According to optB88-vdW, a neutral Cu vacancy defect (Vac_Cu) in Cu₂AgMg₃ (space group P4/mmm) (24-atom simulation cell) has a N(E) within ~0.4 eV of E_F of 0.326 states/eV per atom. At the DFT-HSE06 level, TiGe2 (space group P6222) shows a N(E) within ~0.4 eV of E_F of 0.339 states/eV per atom. According to DFT-HSE06, In substituting for Si (In_Si) in Sc₃SiC (space group Pm-3m) (25% In substitution) has a N(E) within ~0.4 eV of E_F of 0.301 states/eV per atom. At the DFT-r2SCAN level, the neutral B interstitial (Bᵢ) in CrTa₃ (space group P4/mmm) (32-atom simulation cell) shows a N(E) within ~0.4 eV of E_F of 1.010 states/eV per atom. At the DFT-r2SCAN level, Na substituting for Ca in CaCuPtGe2 (space group I-4m2) (1 in 5) shows a N(E) within ~0.4 eV of E_F of 0.412 states/eV per atom. According to BEEF-vdW, Cr3Si-type PtNb₃ has a N(E) within ~0.4 eV of E_F of 1.129 states/eV per atom. At the DFT-HSE06 level, a neutral Ti vacancy defect (Vac_Ti) (site 4 of 4) in Ru₂Ti₃ (space group P4/mmm) (40-atom simulation cell) shows a N(E) within ~0.4 eV of E_F of 0.340 states/eV per atom. According to DFT-r2SCAN, a neutral Sr vacancy defect (Vac_Sr) in Al₄Pt₃IrSr₂ (space group P-4m2) (30-atom simulation cell) has a N(E) within ~0.4 eV of E_F of 0.377 states/eV per atom. At the DFT (LDA) level, C substituting for P (C_P) in Ba₄GeP (space group P4/mmm) (site fraction 1/4) shows a N(E) within ~0.4 eV of E_F of 0.636 states/eV per atom. At the mBEEF level, a neutral O vacancy defect (Vac_O) (5-fold site) in Mn₂K₃O₈ (space group R-3m) (26-atom simulation cell) shows a N(E) within ~0.4 eV of E_F of 0.324 states/eV per atom, a spin polarisation near the Fermi level of 96.90 %, a total spin moment per cell of 4 μB and a maximum local spin moment of 1.379 μB. According to DFT-r2SCAN, the neutral O interstitial (Oᵢ) in Ga₄AuRh₃La₂ (space group P-4m2) (30-atom simulation cell) has a N(E) within ~0.4 eV of E_F of 0.603 states/eV per atom. At the DFT-PBEsol level, SnGa₃Zn₄La₂ (space group P-4m2) shows a N(E) within ~0.4 eV of E_F of 0.281 states/eV per atom. According to DFT-HSE06, a neutral Rh vacancy defect (Vac_Rh) in Al₂RhRu (space group Fm-3m) (32-atom simulation cell) has a N(E) within ~0.4 eV of E_F of 0.273 states/eV per atom. At the DFT-PBEsol level, VTi₄Zr₂N₇ (space group Imm2) shows a N(E) within ~0.4 eV of E_F of 0.472 states/eV per atom, a G_Hill of 178.8 GPa, a Young's modulus (Voigt–Reuss–Hill average) of 444.3 GPa and a ν_VRH of 0.242. According to DFT-HSE06, B substituting for C (next to 3 Mn and 3 Ti) in MnTi3C2As2 (space group P3m1) (1 in 8) has a N(E) within ~0.4 eV of E_F of 0.337 states/eV per atom, a spin polarisation near the Fermi level of -20.78 %, a total spin moment per cell of 9.177 μB and a maximum local spin moment of 3.117 μB. According to DFT-r2SCAN, Lu3NiPd2Pb3 (space group P-6) has a N(E) within ~0.4 eV of E_F of 0.398 states/eV per atom and a ΔH_mix relative to LuNiPb (P-62m) and LuPdPb (P-62m) of 15.50 meV atom⁻¹. According to DFT-PBEsol, Co₁₅LiMn₈Si₈ (space group F-43m) has a N(E) within ~0.4 eV of E_F of 0.374 states/eV per atom, a spin polarisation near the Fermi level of 70.05 % and a maximum local spin moment of 2.942 μB. At the DFT-PBEsol level, ZnAg₂Mg₅ (space group Pbam) shows a N(E) within ~0.4 eV of E_F of 0.298 states/eV per atom. At the DFT-HSE06 level, FeSc₂S₄ (space group I4₁/amd) shows a N(E) within ~0.4 eV of E_F of 0.000 states/eV per atom and a maximum local spin moment of 3.471 μB. At the DFT-r2SCAN level, Hf3Cr2FeAu3Si6 (space group F222) shows a N(E) within ~0.4 eV of E_F of 0.490 states/eV per atom, a spin polarisation near the Fermi level of -13.95 %, a maximum local spin moment of 3.260 μB and a ΔH_mix relative to HfFeAuSi₂ (I-4m2) and HfCrAuSi₂ (I-4m2) of -17.56 meV atom⁻¹. According to OFR2, NiPdGe (space group P4/nmm) has a N(E) within ~0.4 eV of E_F of 0.227 states/eV per atom. According to SOGGA, CuCaAs (space group I4₁md) has a N(E) within ~0.4 eV of E_F of 0.310 states/eV per atom. According to DFT-r2SCAN, AgAu₆Zr (space group C2/m) has a N(E) within ~0.4 eV of E_F of 0.376 states/eV per atom. At the DFT-HSE06 level, a neutral Pd vacancy defect (Vac_Pd) (site 1 of 3) in Ni₂PdSe₂ (space group C2/m) (40-atom simulation cell) shows a N(E) within ~0.4 eV of E_F of 0.531 states/eV per atom.